Within HSE06 with r2SCAN's spin-orbit shift, 1L-In2Se3-oct/1L-GaSe is found to have a calculated bandgap of the bottom layer of 2.98 eV and a calculated bandgap of the top layer of 1.50 eV. Within HSE06 with r2SCAN's spin-orbit shift, 1L-MoTeSe/1L-ZrSSe is found to have a calculated bandgap of the bottom layer of 1.38 eV and a calculated bandgap of the top layer of 1.59 eV. Within HSE06 with r2SCAN's spin-orbit shift, 1L-SiH/1L-PtO2 (remark: unreliable, as it has next to no gap) is found to have a calculated bandgap of the bottom layer of 3.43 eV and a calculated bandgap of the top layer of 2.91 eV. Within HSE06 with r2SCAN's spin-orbit shift, 1L-SnSe/1L-PtTeSe is found to have a calculated bandgap of the bottom layer of 1.13 eV and a calculated bandgap of the top layer of 1.51 eV. Within HSE06 with r2SCAN's spin-orbit shift, SiH on HfS2 is found to have a calculated bandgap of the bottom layer of 2.01 eV and a calculated bandgap of the top layer of 2.91 eV. Within HSE06 with r2SCAN's spin-orbit shift, 1L-MgAl2S4/1L-SnS2 is found to have a calculated bandgap of the bottom layer of 2.46 eV and a calculated bandgap of the top layer of 3.02 eV. Within HSE06 with r2SCAN's spin-orbit shift, 1L-PtS2/1L-MoTe2 is found to have a calculated bandgap of the bottom layer of 1.37 eV and a calculated bandgap of the top layer of 2.62 eV. Within HSE06 with r2SCAN's spin-orbit shift, 1L-In2Se3-oct/1L-CdPSe3 is found to have a calculated bandgap of the bottom layer of 2.37 eV and a calculated bandgap of the top layer of 1.50 eV. Within HSE06 with r2SCAN's spin-orbit shift, 1L-PtSTe/1L-W0.75Mo0.25S2 is found to have a calculated bandgap of the bottom layer of 2.05 eV and a calculated bandgap of the top layer of 1.23 eV. Within HSE06 with r2SCAN's spin-orbit shift, 1L-WSSe/1L-PtSe2 is found to have a calculated bandgap of the bottom layer of 1.74 eV and a calculated bandgap of the top layer of 1.90 eV. GaSe on GeH was studied in HSE06 with r2SCAN's spin-orbit shift, where its calculated bandgap of the bottom layer equals 1.95 eV and its calculated bandgap of the top layer equals 2.98 eV. 1L-WTeS/1L-MoSTe was studied in HSE06 with r2SCAN's spin-orbit shift, where its calculated bandgap of the bottom layer equals 1.49 eV and its calculated bandgap of the top layer equals 1.65 eV. 1L-WTe2/1L-HfS2 was studied in HSE06 with r2SCAN's spin-orbit shift (remark: unreliable, as it has next to no gap), where its calculated bandgap of the bottom layer equals 2.01 eV and its calculated bandgap of the top layer equals 1.14 eV. Within HSE06 with r2SCAN's spin-orbit shift, 1L-MoTe2/1L-TiNBr (remark: unreliable, as it has next to no gap) is found to have a calculated bandgap of the bottom layer of 1.60 eV and a calculated bandgap of the top layer of 1.37 eV. Within HSE06 with r2SCAN's spin-orbit shift, 1L-BiTeI/1L-WSeS is found to have a calculated bandgap of the bottom layer of 1.90 eV and a calculated bandgap of the top layer of 1.17 eV.